{"compound": "CoSi₂", "space_group": "Fm3̄m", "system": "V_Co", "method": "DFT-r2SCAN", "remark": "this method missed its lab check on diffusion in compounds", "effective defect formation energy in the stoichiometric compound at 300 °C [eV]": 0.82}
{"compound": "IrSi", "space_group": "Pnma", "system": "Ir_Si–V_Si defect complex", "method": "DFT-r2SCAN", "remark": "this method missed its lab check on diffusion in compounds; the perfect crystal would probably distort at 0 K; the crystal distorts easily, so it may depend on the cell; may not be converged with the cell's size", "effective defect formation energy in the stoichiometric compound at 300 °C [eV]": 3.27}
{"compound": "Al3Sc", "space_group": "Pm-3m", "system": "Sc on Al's site paired with one Al vacancy", "method": "DFT-PBEsol", "remark": "the same calculation in r2SCAN missed its lab check on diffusion in compounds", "effective defect formation energy in the stoichiometric compound at 300 °C [eV]": 2.92}
{"compound": "Ru adatom on the Si-terminated (210) surface of CsCl-type RuSi", "system": "unreconstructed surface, lowest-energy termination", "method": "RPBE", "remark": "not checked against measurements; uses lower magnetic states in which it wasn't relaxed; this ideal face wouldn't be stable in equilibrium", "E_f,eff (300 °C, stoichiometric bulk reference) [eV]": 0.92}
{"compound": "Mo₅Si₃", "space_group": "I4/mcm", "system": "V_Si", "method": "RPBE", "remark": "the same calculation in r2SCAN missed its lab check on diffusion in compounds", "effective defect formation energy in the stoichiometric compound at 300 °C [eV]": 1.32}
{"compound": "surface vacancy V_Si on Si/Ti-terminated TiSi₂(001) (C49 structure)", "system": "bulk-truncated surface", "method": "DFT-r2SCAN", "remark": "not checked against measurements; this ideal face wouldn't be stable in equilibrium", "E_f,eff (300 °C, stoichiometric bulk reference) [eV]": 0.90}
{"compound": "the Cu vacancy on Al/Cu-terminated C2/m CuAl(100)", "system": "ideal cut, lowest-energy termination, cell with β = 125°", "method": "DFT-PBEsol", "remark": "not checked against measurements; this ideal face wouldn't be stable in equilibrium", "E_f,eff (300 °C, stoichiometric bulk reference) [eV]": -0.12}
{"compound": "the Al vacancy on Al-terminated D023 Al3Zr(112)", "system": "ideal cut, lowest-energy termination", "method": "RPBE", "remark": "not checked against measurements", "E_f,eff (300 °C, stoichiometric bulk reference) [eV]": 1.17}
{"compound": "Al6Re", "space_group": "Cmcm", "system": "Al on Re's site paired with one Re vacancy", "method": "DFT-PBEsol", "remark": "the same calculation in r2SCAN missed its lab check on diffusion in compounds", "effective defect formation energy in the stoichiometric compound at 300 °C [eV]": 2.32}
{"compound": "Al₃Ti", "space_group": "I4/mmm", "system": "Tiᵢ, Al3Ti-type structure", "method": "DFT-r2SCAN", "remark": "not checked against measurements; its lowest form is Ti on Al's site plus Al interstitial; uses lower magnetic states in which it wasn't relaxed", "effective defect formation energy in the stoichiometric compound at 300 °C [eV]": 3.57, "pair binding energy (Ti on Al's site and Al interstitial, isolated defects minus complex) [eV]": 0.03}
{"compound": "Rh adatom on RhSi(111) (B20 structure, Si-terminated)", "system": "unreconstructed surface, lowest-energy termination", "method": "RPBE", "remark": "not checked against measurements; this ideal face wouldn't be stable in equilibrium", "E_f,eff (300 °C, stoichiometric bulk reference) [eV]": 0.00}
{"compound": "V_Al on the Al–Lu-terminated L1_2 Al₃Lu(111) surface", "system": "bulk-truncated surface", "method": "DFT-r2SCAN", "remark": "not checked against measurements; this ideal face wouldn't be stable in equilibrium", "E_f,eff (300 °C, stoichiometric bulk reference) [eV]": 0.71}
{"compound": "Pd₂Al₃", "space_group": "P3̄m1", "system": "Pd_Al–V_Al defect complex", "method": "RPBE", "remark": "the same calculation in r2SCAN missed its lab check on diffusion in compounds; its lowest form is 2 × Al vacancy plus Pd interstitial", "effective defect formation energy in the stoichiometric compound at 300 °C [eV]": 3.53}
{"compound": "the Zr vacancy on Al/Zr-terminated CrB-type ZrAl(001)", "system": "ideal cut", "method": "RPBE", "remark": "not checked against measurements; its lowest form is Al vacancy plus Al on Zr's site; uses lower magnetic states in which it wasn't relaxed; this ideal face wouldn't be stable in equilibrium", "E_f,eff (300 °C, stoichiometric bulk reference) [eV]": 0.70}
{"compound": "Pt vacancy on Al-terminated fluorite PtAl2(111)", "system": "unreconstructed surface, lowest-energy termination", "method": "DFT-PBEsol", "remark": "not checked against measurements", "E_f,eff (300 °C, stoichiometric bulk reference) [eV]": 1.41}
{"compound": "Pt₂Si", "space_group": "I4/mmm", "system": "V_Si", "method": "DFT-PBEsol", "remark": "the same calculation in r2SCAN missed its lab check on diffusion in compounds", "effective defect formation energy in the stoichiometric compound at 300 °C [eV]": 1.29}
{"compound": "Al₂Sc", "space_group": "Fd3̄m", "system": "paired Al and Sc vacancies", "method": "DFT-PBEsol", "remark": "the same calculation in r2SCAN missed its lab check on diffusion in compounds", "effective defect formation energy in the stoichiometric compound at 300 °C [eV]": 3.42}
{"compound": "Hf₂Si", "space_group": "I4/mcm", "system": "Hf_Si–V_Si defect complex", "method": "DFT-PBEsol", "remark": "the same calculation in r2SCAN missed its lab check on diffusion in compounds", "effective defect formation energy in the stoichiometric compound at 300 °C [eV]": 5.24}
{"compound": "Ca surface vacancy on C15 Al₂Ca(100) (Ca-terminated)", "system": "unreconstructed surface, lowest-energy termination", "method": "RPBE", "remark": "not checked against measurements; this ideal face wouldn't be stable in equilibrium", "E_f,eff (300 °C, stoichiometric bulk reference) [eV]": 0.08}
{"compound": "Si monovacancy on C49 ZrSi₂(110) with Si termination", "system": "surface atoms displaced to the lowest-energy structure found in the as-cut cell", "method": "RPBE", "remark": "not checked against measurements; this form of the face wouldn't be stable in equilibrium", "E_f,eff (300 °C, stoichiometric bulk reference) [eV]": -0.18}
{"compound": "CaSi₂", "space_group": "R3̄m", "system": "V_Si", "method": "DFT-r2SCAN", "remark": "this method missed its lab check on diffusion in compounds", "effective defect formation energy in the stoichiometric compound at 300 °C [eV]": 0.99}